DFT results

Calculations on B4NbW2 [Immm] with PBE yield a density of 12.01 g/cc, an energy relative to the most stable decomposition products of 4 meV atom⁻¹, a cohesion energy of 7.49 eV/atom and a total density of states (TDOS) at EF of 0.33 per eV per atom.
Calculations on LiO4Ti2 [Imm2] with PBEsol yield a density of 4.04 g/cc and a total density of states (TDOS) at EF of 0.20 per eV per atom.
Calculations on Al2GaPt2 [P-3m1] with PBE yield a density of 10.34 g/cc, an energy relative to the most stable decomposition products of 23 meV atom⁻¹, a cohesion energy of 4.96 eV/atom and a total density of states (TDOS) at EF of 0.18 per eV per atom.
With r2SCAN, we obtain for K2MgTa2O7 [R-3m] a density of 4.12 g/cc, an energy relative to the most stable decomposition products of 217 meV atom⁻¹ and a cohesion energy of 5.99 eV/atom.
With r²SCAN+rVV10, we obtain for As2CdSi [P-4m2] a density of 5.08 g/cc, an energy relative to the most stable decomposition products of 98 meV atom⁻¹ and a cohesion energy of 3.16 eV/atom. Experimentally, As2CdSi (chalcopyrite, I-42d) has a density of 5.12 g/cm³ (298 K, X-ray).
With r2SCAN, we obtain for AlGeK4 [P4/nmm] a density of 1.39 g/cc, an energy relative to the most stable decomposition products of 33 meV atom⁻¹ and a total density of states (TDOS) at EF of 0.49 per eV per atom.
With rev-vdW-DF2, we obtain for AlCl3 [C2/m] a density of 2.49 g/cc. As measured, AlCl3 (C2/m) has a density of 2.46 g/cm³.
With r²SCAN+rVV10, we obtain for RhZnSb [F-43m] a density of 8.69 g/cc, an energy relative to the most stable decomposition products of 122 meV atom⁻¹, a cohesion energy of 3.78 eV/atom and a total density of states (TDOS) at EF of 0.48 per eV per atom.
Calculations on B4Ir2NdRu2 [P-4] with r²SCAN+rVV10 yield a density of 11.34 g/cc, an energy relative to the most stable decomposition products of 13 meV atom⁻¹ and a total density of states (TDOS) at EF of 0.39 per eV per atom.
With r²SCAN+D4, we obtain for Bi4BrCl3 [Cm] a density of 6.44 g/cc and an energy relative to the most stable decomposition products of 27 meV atom⁻¹.
With r2SCAN, we obtain for TaOsSb [Pnma] a density of 14.94 g/cc, an energy relative to the most stable decomposition products of 553 meV atom⁻¹, a cohesion energy of 5.94 eV/atom and a total density of states (TDOS) at EF of 0.30 per eV per atom.
With r²SCAN+rVV10, we obtain for BeAl2Te4 [I-4] a density of 4.74 g/cc, an energy relative to the most stable decomposition products of -5 meV atom⁻¹ and a cohesion energy of 3.57 eV/atom.
Calculations on Ca3C3S [Cm] with r2SCAN yield a density of 2.55 g/cc and an energy relative to the most stable decomposition products of 77 meV atom⁻¹.
Calculations on SmTm [Fd-3m] with r2SCAN yield a density of 8.37 g/cc and a total density of states (TDOS) at EF of 1.43 per eV per atom.
With r2SCAN, we obtain for CCr3Zn2 [P4_132] a density of 6.86 g/cc, an energy relative to the most stable decomposition products of 47 meV atom⁻¹, a cohesion energy of 3.51 eV/atom and a total density of states (TDOS) at EF of 0.43 per eV per atom.
Calculations on matlockite-type BaFI with r2SCAN yield a density of 5.34 g/cc, an energy relative to the most stable decomposition products of -65 meV atom⁻¹ and a cohesion energy of 4.59 eV/atom. Measurements on BaFI (P4/nmm) find a density of 5.45 g/cm³ (Eu-doped).
Calculations on Br2FSb [Cm] with optB86b-vdW yield a density of 4.45 g/cc and an energy relative to the most stable decomposition products of 27 meV atom⁻¹.
Calculations on H3LiN4W2 [R3m] with vdW-DF3-opt2 yield a density of 8.29 g/cc.
Calculations on AuCa2Ge [Fm-3m] with r2SCAN yield a density of 6.17 g/cc, an energy relative to the most stable decomposition products of 76 meV atom⁻¹, a cohesion energy of 3.60 eV/atom and a total density of states (TDOS) at EF of 0.46 per eV per atom.
With r²SCAN+rVV10, we obtain for NaPd3TeCl [I4/mmm] a density of 6.54 g/cc, a cohesion energy of 3.83 eV/atom and a total density of states (TDOS) at EF of 0.554 per eV per atom.
With r2SCAN, we obtain for GaGeLi [P6_3mc] a density of 4.85 g/cc, an energy relative to the most stable decomposition products of 9 meV atom⁻¹, a cohesion energy of 3.08 eV/atom and a total density of states (TDOS) at EF of 0.01 per eV per atom. Experiment gives it a density of 4.84 g/cm³ (hexagonal, from lattice constants).
With r²SCAN+rVV10, we obtain for LiMg2ScSn2 [P-4m2] a density of 3.69 g/cc, an energy relative to the most stable decomposition products of 51 meV atom⁻¹ and a cohesion energy of 3.14 eV/atom.
With r²SCAN+rVV10, we obtain for F3GaMg [R3m] a density of 3.95 g/cc, an energy relative to the most stable decomposition products of 194 meV atom⁻¹ and a cohesion energy of 4.42 eV/atom.
Calculations on In2Se3 [P31m] with r2SCAN yield a density of 5.13 g/cc, an energy relative to the most stable decomposition products of 68 meV atom⁻¹ and a cohesion energy of 3.10 eV/atom. Measurements on In2Se3 (hexagonal) find a density of 5.8 g/cm³ (298 K). Measurements on In2Se3 (phase not stated) find a cohesive energy of 3.05 eV per atom (heats of formation).